Task: estimate the DFT-PBEsol result for the (10-10) surface of La$_3$CSb in P6$_3$/mmc (slab thickness = 18.1 Å).
Answer: vacuum work function 3.05 eV